Calculated properties

- TiRuO3 in R-3m: PBEsol+U density of states within about 0.2 eV of the Fermi energy 0.548 states/eV per atom, largest on-site spin moment 0.000 μ_B
- LaSO in Cmce, -3.6% biaxial strain in the (010) plane: PBE0@PBE calculated minimum direct band gap 4.069 eV